First-principles data

According to r2SCAN, the rock-salt magnesium selenide(210) surface (Fm$\bar{3}$m) (MgSe termination above MgSe) has a scalar surface stress ½ Tr f (positive if tensile) of 0.6 N/m.
According to r2SCAN, the CaSi(PO$_4$)$_2$(001) surface (C2/m) (half a plane of Ca termination above O) has a scalar surface stress ½ Tr f (positive if tensile) of -0.4 N/m.
At the r2SCAN level, the Cu$_2$V$_6$O$_{15}$(011) surface (P$\bar{1}$) (2 O termination above 2 Cu) shows a scalar surface stress ½ Tr f (positive if tensile) of 0.2 N/m.
At the r2SCAN level, the Sr$_2$RhRuO$_6$(10$\bar{1}$4) surface (R$\bar{3}$) (half a plane of O termination above half a plane of O and Sr$_2$RhRuO$_2$) shows a scalar surface stress ½ Tr f (positive if tensile) of -1.4 N/m.
At the r2SCAN level, the Y$_2$Ru$_2$Si$_2$C(20$\bar{1}$) surface (C2/m) (YSi termination above Ru) shows a scalar surface stress ½ Tr f (positive if tensile) of 1.3 N/m.
At the r2SCAN level, the Pr$_2$AuP$_3$(001) surface (Pnma) (Pr termination above 2 P) shows a scalar surface stress ½ Tr f (positive if tensile) of -0.4 N/m.
At the r2SCAN level, the (011) surface of CaZn2 (Imma) (ending in Ca over Zn) shows a scalar surface stress ½ Tr f (positive if tensile) of 0.6 N/m.
At the r2SCAN level, the Eu$_2$Ge(001) surface (Pnma) (Eu termination above Ge) shows a scalar surface stress ½ Tr f (positive if tensile) of 0.1 N/m.
At the r2SCAN level, the ZrVAl(001) surface (Imma) (half a plane of V termination above Zr) shows a scalar surface stress ½ Tr f (positive if tensile) of 1.0 N/m.
At the r2SCAN level, the Nb$_8$Ru(101) surface (I4/mmm) (half a plane of Nb$_2$Ru termination above 3 Nb) shows a scalar surface stress ½ Tr f (positive if tensile) of 2.2 N/m.
According to r2SCAN, the (101) surface of LaNi2P2 (I4/mmm) (ending in P over Ni) has a scalar surface stress ½ Tr f (positive if tensile) of 2.0 N/m.
According to r2SCAN, the ThAl$_3$(10$\bar{1}$1) surface (P6$_3$/mmc) (2 Al termination above Th) has a scalar surface stress ½ Tr f (positive if tensile) of 0.5 N/m.